Task: estimate the DFT-r2SCAN result for the (10-10) surface of TaCo in P63/mmc (12.9 Å film).
Answer: density of states within about 0.2 eV of the Fermi energy 1.208 states/eV per atom

Task: estimate the DFT-PBEsol result for Bi$_{\mathrm{Sn}}$ in Au$_3$In$_3$Sn in R$\bar{3}$ (1 of 4 replaced).
Answer: density of states within about 0.4 eV of the Fermi energy 0.385 states/eV per atom

Task: estimate the DFT-PBEsol result for the (110) Ti$_2$FeIr surface in P4/mmm (t$_{film}$ = 8.4 Å).
Answer: density of states within about 0.2 eV of the Fermi energy 0.540 states/eV per atom and largest local spin magnetic moment μ$_{spin}$ 0.000 μB

Task: estimate the DFT-r2SCAN result for a neutral P vacancy in Y6GeP2Se3 in P-1 (36-atom cell).
Answer: density of states within about 0.4 eV of the Fermi energy 0.311 states/eV per atom

Task: estimate the r2SCAN+rVV10 result for Ge$_{\mathrm{Sb}}$ in Sn$_2$Sb$_2$Se$_5$ in P$\bar{3}$m1 (1 of 8 replaced).
Answer: substitutional energy 0.2 eV

Q: What does DFT-r2SCAN give for ZrRhZnIn in F$\bar{4}$3m?
A: The cell volume per atom is 17 Å³/atom.

Task: estimate the DFT-r2SCAN result for La$_{\mathrm{i}}$[0] in LaY$_4$ in R$\bar{3}$m (35-site supercell, μ_Y at the Y-rich limit).
Answer: formation energy E$_f$ 1.3 eV

Task: estimate the DFT-r2SCAN result for the (100) V$_2$CoNi$_2$Si$_4$ surface in I4mm (t$_{film}$ = 3.8 Å).
Answer: E$_{surf}$ 1.7 J m-2

Q: What does DFT-r2SCAN give for Ca$_{\mathrm{i}}$[0] in Ca$_3$IrSn$_3$ in P$\bar{1}$ (supercell of 28 atoms)?
A: The displacement d$_{max}$ of the most displaced host atom is 0.521 Å.

Task: estimate the DFT (LDA) result for the (101) surface of Ni5Cu in P4/mmm (4.8 Å film).
Answer: work function Φ 4.8 eV

Q: What does PBEsol+DMFT give for an isolated sheet of V$_2$CAs$_2$ in R$\bar{3}$m (layer number N = 1)?
A: The max. long-lived d moment (PM state) is 0.153 μB, the maximum short-time (τ = 0) d-shell moment is 1.778 μB and the quasiparticle mass renormalisation is 1.148.

Task: estimate the DFT-HSE06 result for Li$_{\mathrm{Pd}}$ (4-fold site) in Ba$_2$YPd$_3$Sb$_4$ in C222 (1 of 9 replaced) (remark: doubtful: it includes the strain energy of another functional's geometry).
Answer: substitutional energy 0.0 eV